DFT results

compound & symmetry & system & method & remark & result \\
\hline
alpha-quartz SiO2 & #154 & point defect Ag_Si, spin magnetic moments of 1 and 0 μB in charge states 0 and -1, respectively & DFT-HSE06 & a lower electronic state was found; such values missed their lab check & emission width at 0 K (electron capture at charge 0) 0.49 eV; emission width at 0 K (hole capture at charge -1) 0.51 eV \\
InGaZnO4 & P2/m & N on O's site next to N on O's site, Ga and Zn ordered in rows, charge +2, spin 1, on the O site with 2 Ga and 2 Zn at a mean 1.99 Å and the O site with 3 In and 1 Zn at a mean 2.12 Å, about C1 symmetry, nucleus: N with 1 N at 1.29 Å, 1 Zn at 2.01 Å and 1 In at 2.22 Å, part of the defect and with the most spin & r²SCAN on HSE06 geometries & the ground state is unsure; in a test radical the isotropic part was over 25% off the all-electron value & isotropic ¹⁴N hyperfine coupling a 29.9 MHz; axial ¹⁴N hyperfine coupling b (A∥ = a + 2b) -13.1 MHz \\
wurtzite AlN & - & V_N-B_Al pair, q = +2, S = 1/2, approximate Cs symmetry & DD-PBE0 on HSE06 geometries & - & net spin on all the Al atoms 0.69 electrons; net spin on all the B atoms 0.04 electrons; net spin on all the N atoms 0.27 electrons \\
porous organosilicate glass (SiCOH) with a CH3:Si ratio of 2:3 (Si27C18O45H54 model) & - & reaction Si-CH3 + HBr → Si-Br + CH4 of one molecule with one Si-CH3 bond, in the activated complex, from one site chosen for its low-lying saddle point, scissile bond 1.84 Å, target Si with a first shell of 3 O and 1 C, leaving C with 3 H and 1 Si at 111°, 111° and 111° to the scissile bond & r²SCAN+rVV10 & the glass is a bond-switching model & imaginary wavenumber with the rest of the glass held still 160 cm-1; distance from the attacked Si to the leaving C 2.34 Å; distance from the attacked Si to the molecule's Br 3.00 Å; distance from the molecule's Br to the transferred H 2.16 Å; distance from the leaving C to the transferred H 1.17 Å \\
O vacancy near the SiO2/Si(001) interface (model 3) & - & 0.4 Å deep in the a-SiO2 layer measured from interface 1, bonded to 2 Si & DFT-r2SCAN & one site in one model; the same calculation in HSE06 missed its lab check & effective correlation energy U (charge +1) -2.69 eV \\
Ir(hfac)(CO)2 + AlCl3 → IrCl(CO)2 + Al(hfac)Cl2 (gas phase) & - & hfac: hexafluoroacetylacetonate & ωB97M-V//ωB97X-D3(BJ) & not checked against measurements & transition-state enthalpy at 298 K (relative to the separated reactants, singlet path, step 2 of 2) -70.4 kJ/mol \\
rhombohedral TiZrPb2O6 & #160 & point defect Sc_Pb, substitutional 3a site bonded to 9 O, mean bond length at the site 2.77 Å, atoms exchanged with the pure elemental phases & r²SCAN with HSE06 band edges & not checked against measurements & formation energy with Fermi level in mid gap -4.55 eV; most stable charge with Fermi level in mid gap 1 e \\
m-ZrO2 & - & N_O-Mg_Zr pair, charge +2, spin 1/2, on the O site with 3 Zr at a mean 2.09 Å, about C1 symmetry, nucleus: Zr with 7 O at 2.05 to 2.29 Å, 3.09 Å from the atom with the most spin & DFT-HSE06 & - & quadrupole coupling eQVzz/h of ⁹¹Zr 16.7 MHz; field-gradient asymmetry η 0.79; net spin on the atom (in its Voronoi cell) 0.011 electrons; net s spin on the atom (in its PAW sphere) 0.003 electrons; net p spin on the atom (in its PAW sphere) 0.001 electrons; net d spin on the atom (in its PAW sphere) 0.007 electrons \\
amorphous In-Ga oxide (In:Ga = 2:1) & - & O atom (bonded to 3 In and 1 Ga; 2.67 Å from the defect) at an O vacancy holding one H (charge +1; as H on metal; the missing O was bonded to 2 In and 1 Ga; nearest metals In at 1.9 Å, Ga at 2.0 Å, In at 2.5 Å, In at 3.4 Å and In at 3.4 Å) & DFT-r2SCAN & not checked against measurements; a learned potential made the glass; without the cell's charged background, about 0.2 eV higher per unit of positive charge; with the core hole its sign may differ & initial-state O 1s binding-energy shift (relative to its element's mean in the defect-free film) 0.06 eV; initial-state O 1s binding-energy shift (relative to the same atom without the defect) 0.11 eV \\
zinc-blende CdTe & - & point defect F_Te, C2v-symmetric defect, net charge -1 & HSE06 at r²SCAN's lattice & - & mean distance from F to 2 Cd neighbours (for the defect's F, 64-site cell, one k-point) 2.214 Å \\
bixbyite Y2O3 & - & vanadium atom occupying an Y lattice site, yttrium site having 6 oxygen neighbours, mean distance 2.28 Å, excess of spin-up over spin-down worth 1 μB at charge +3 and 0 μB at charge +2 & HISS & the host also self-traps holes; such values missed their lab check & vertical photoionization energy (hole release from charge +3) 2.29 eV \\
amorphous In-Zn oxide (In:Zn = 5:1) & - & In atom (bonded to 5 O; 3.31 Å from the defect) at an O vacancy holding two H (charge 0; as two H on metals; the missing O was bonded to 2 In and 1 Zn; nearest metals Zn at 1.9 Å, In at 2.2 Å, In at 2.4 Å, Zn at 3.2 Å and In at 3.4 Å) & HSE06 on r²SCAN geometries & such values missed their lab check, which had only other elements; a learned potential made the glass; the structure isn't a minimum in HSE06; the sign means little, as η is near 1 & quadrupole coupling C_Q of ¹¹⁵In -205 MHz \\